First-principles data

formula; method; total-energy change for the migration step [eV]
O-Si⁴⁺-O pathway for silicon migration around site 19 in glassy SiO₂ (model B, θ(Si-O-Si) = 127° and 144°); HSE; 0.700